DFT results

According to optB88-vdW//r²SCAN+rVV10, the reaction O-H* + ZrCp(NMe2)3 → O-Zr(C5H5)(NMe2)2* + HNMe2 (ZrCp(NMe2)3 = (cyclopentadienyl)tris(dimethylamido)zirconium) at a full inhibitor layer of butanethiol (bound by BuSH + OH* → C4H9S* + H2O; 3.3 per nm²), less one molecule per cell, on a-HfO2 (6.7 OH/nm²) (A = 1.19 nm² per cell) (remark: not checked against measurements; one patch of a glass that a learned potential made) has an E(adsorbed products) − E(separated reactants) of -1.62 eV.
At the rev-vdW-DF2//r²SCAN+rVV10 level, (cyclopentadienyl)tris(dimethylamido)hafnium adsorbed on a full inhibitor layer of octylphosphonic acid (bound by OctPO3H2 → PC8H18O3* + ½ H2; 5.7 per nm²) on bare ruthenium(0001) (A = 1.57 nm² per cell) (remark: not checked against measurements) shows a molecular adsorption energy (negative if bound) of -0.43 eV.
According to transition-state theory on optB88-vdW//r²SCAN+rVV10, the reaction Ru(PhEt)(Et-chd) → Ru(PhEt)* + Et-chd (Ru(PhEt)(Et-chd) = (1-ethyl-1,4-cyclohexadiene)(ethylbenzene)ruthenium) on amorphous SiO2 slab terminated by 4.1 F per nm² (supercell area 1.45 nm², p_gas = 10 Pa) (remark: r2SCAN+rVV10 missed its lab check on sticking probabilities; a higher saddle may lie on the way; a lower path may exist; a structure isn't fully relaxed; an unconfirmed saddle; an upper limit; crowded by its periodic images; one patch of a glass that a learned potential made; the slab has a lower form) has an Arrhenius activation energy at 250 °C, relative to the adsorbed state of 2.01 eV and a log10 of the rate constant from the adsorbed state in s⁻¹ at 250 °C of -5.5.
At the transition-state theory on rev-vdW-DF2//r²SCAN+rVV10 level, the reaction Ru(EtCp)(NC4H4) → C11H12NRu* + H* (by C-H scission, on the surface's metal atoms; Ru(EtCp)(NC4H4) = (ethylcyclopentadienyl)(pyrrolyl)ruthenium) at a full inhibitor layer of acetic acid (bound by AcOH → C2H3O2* + ½ H2; 5.6 per nm²) on pristine TiN(100) (supercell area 1.78 nm², p_gas = 10 Pa) (remark: not checked against measurements; from a constrained structure, not a true saddle; its electronic state is in doubt; with estimated vibrations) shows an Arrhenius activation energy at 250 °C, relative to the adsorbed state of 4.42 eV, a log10 of the rate constant from the adsorbed state in s⁻¹ at 250 °C of -29.5 and a log10 of the reaction probability per impingement at T = 250 °C of -44.1.